DFT-PBE run on ordered CdSe0.5Te0.5 [R3m], (0001)-plane biaxial strain: -2.4% finished: energy relative to the unstrained structure = 8.532 meV/atom, mean in-plane stress (negative in compression) = -1.766 GPa
PET-MAD-S 1.6 (machine-learned potential) run on Nb2CN [C2/m], +4.5% strain along [100], no Poisson relaxation finished: energy relative to the unstrained structure = 29.83 meV/atom, σ (uniaxial, tension positive) = 17.71 GPa
DFT-PBEsol run on Ge3N4 [P31c], (11-20)-plane biaxial strain: +1.5% (remark: doubtful) finished: energy relative to the unstrained structure = 5.581 meV/atom
PET-OMat-S+D3(BJ) (machine-learned potential) run on AlBNP [P-6m2], under uniaxial strain of +3% in the [11-20] direction finished: energy relative to the unstrained structure = 13.67 meV/atom, σ (uniaxial, tension positive) = 10.21 GPa
PET-OMat-S+D3(BJ) (machine-learned potential) run on BaTi2O5 [C2], (100)-plane biaxial strain: -2.4% finished: energy relative to the unstrained structure = 11.00 meV/atom, mean in-plane stress (negative in compression) = -6.024 GPa
Stillinger-Weber (force field) run on ordered Hg0.6Zn0.2Cd0.2Se0.2Te0.8 [Cm], (010)-plane biaxial strain: +0.8% finished: energy relative to the unstrained structure = 0.941 meV/atom, mean in-plane stress (negative in compression) = 0.597 GPa
MACE-MPA-0 (machine-learned potential) run on PdNiGe [P3m1], (0001)-plane biaxial strain: -0.8% finished: energy relative to the unstrained structure = 0.871 meV/atom, mean in-plane stress (negative in compression) = -1.221 GPa
SevenNet-l3i5 (machine-learned potential) run on ordered Mg0.5Zn0.5O [P3m1], (0001)-plane biaxial strain: +1.5% finished: energy relative to the unstrained structure = 3.232 meV/atom, mean in-plane stress (negative in compression) = 2.741 GPa
PET-MAD-S 1.6+D3(BJ) (machine-learned potential) run on LuYAl2O6 [R32], (0001)-plane biaxial strain: +2% finished: energy relative to the unstrained structure = 12.31 meV/atom, mean in-plane stress (negative in compression) = 9.748 GPa
rigid-ion Morse (force field) run on Ba3ZrTi2O9 [P4mm], (001)-plane biaxial strain: -3.6% (remark: doubtful) finished: energy relative to the unstrained structure = 36.80 meV/atom, mean in-plane stress (negative in compression) = -13.00 GPa
rigid-ion Morse (force field) run on ordered Mg0.5Zn0.5GeO3 [R3], under uniaxial strain of +1.6% in the [0001] direction finished: energy relative to the unstrained structure = 2.194 meV/atom, σ (uniaxial, tension positive) = 4.410 GPa
DFT-PBEsol run on Cd6Se5Te [Cm], (010)-plane biaxial strain: +0.75% finished: energy relative to the unstrained structure = 0.556 meV/atom, mean in-plane stress (negative in compression) = 0.519 GPa
DFT-r2SCAN run on Li5NCl2 [R-3m], under uniaxial strain of +0.75% in the [1-100] direction finished: energy relative to the unstrained structure = 0.188 meV/atom, σ (uniaxial, tension positive) = 0.587 GPa
MACE-MPA-0 (machine-learned potential) run on Pt2Si3 [P63/mmc], (0001)-plane biaxial strain: -0.8% finished: energy relative to the unstrained structure = 1.773 meV/atom, mean in-plane stress (negative in compression) = -2.222 GPa
SevenNet-0 (machine-learned potential) run on CoCuSbP [P3m1], (11-20) in-plane biaxial strain of +2%, no out-of-plane cell relaxation finished: energy relative to the unstrained structure = 8.711 meV/atom, mean in-plane stress (negative in compression) = 4.011 GPa
Tersoff (force field) run on ordered Si0.5Ge0.5 [P3m1], (0001)-plane biaxial strain: +2% finished: energy relative to the unstrained structure = 10.28 meV/atom, mean in-plane stress (negative in compression) = 3.756 GPa